Simulation summary

crystal, case, functional, remark, result
N-for-O substitution near the interface of a-SiO₂ capping a-InGaZnO₄ (model 2), "depth in a-InGaZnO₄ = 1.5 Å, relative to interface 1", TASK, one site in one model; shallow levels aren't counted; includes a wider rearrangement of the stack; a more oxidized form may be more stable, stable charge with the Fermi level at the VBM of amorphous InGaZnO4 5 e
Ga substituting for Hf near the a-HfO₂/a-InGaZnO₄ interface, "layer: amorphous HfO₂, distance from interface 2: 5.9 Å, bonded atoms: 7 O", r2SCAN meta-GGA, one site in one model; shallow levels aren't counted, stable charge with the Fermi level at the VBM of amorphous InGaZnO4 1 e; stable charge with the Fermi level at the CBM of amorphous InGaZnO4 -1 e